DFT results

1. an O vacancy near the interface of nitrided SiO2 on the polar faces of 4H-SiC, 5.6 Å into the amorphous SiO2 from interface 1, the Si face, (0001), of 4H-SiC against nitrided SiO2, total charge +1, reaction: Si-H-Si → Si-Si + H on a nearby anion: r²SCAN + transition-state theory with a kT/h prefactor (remark: one path at one site in one model; not checked against measurements) log10 of the zero-point-corrected forward rate per second (at 125 °C) -18.8, log10 of the zero-point-corrected forward rate per second (at 400 °C) -5.6, log10 of the zero-point-corrected reverse rate per second (at 125 °C) -10.8, log10 of the zero-point-corrected reverse rate per second (at 400 °C) -0.9
2. a Si dangling bond (backed by three Si) near the interface of HfO2 on Si(001), 0.7 Å into the Si from interface 2, the lower (001) face of Si against HfO2, total charge -1, reaction: Si-H + H in a bond of the channel → bare Si + H2: r²SCAN + transition-state theory with a kT/h prefactor (remark: one path at one site in one model; only one step of a longer route, starting from an intermediate; the same calculation in HSE06 missed its lab check) log10 of the zero-point-corrected forward rate per second (at 125 °C) 2.0, log10 of the zero-point-corrected forward rate per second (at 400 °C) 6.7